Computed values

According to HSE06 hybrid DFT, Sr5Te3SSe (Cm) (remark: doubtful: it includes the strain energy of another functional's geometry) has a mixing energy relative to Sr5S4Se and Sr5Te4Se in the C2/m structure of 23.16 meV/atom.
At the HSE06 hybrid DFT level, Sr5Te2S2Se (C2/m) (remark: doubtful: it includes the strain energy of another functional's geometry) shows a mixing energy relative to Sr5S4Se and Sr5Te4Se in the C2/m structure of 33.16 meV/atom.